[r2SCAN] C4 Ge1 Pb3 Si4 Sn4 in C2, monoclinic: V/N = 20.2 Å3/atom
[r2SCAN] Co4Pt5Zn in P4/mmm, Fe substituting for Pt (site 1 of 3), 5% Fe (remark: doubtful: differences from other cells or methods may come from unequal k-meshes, smearings or other settings): total spin magnetic moment of the cell = 41.55 μB
[PBEsol] Ga2 Mg5 in C2/c, monoclinic: density of states within about 0.4 eV of the Fermi energy = 0.340 states/eV per atom
[r2SCAN] In2AlAsSb2 in I-4m2: V/N = 30.9 Å3/atom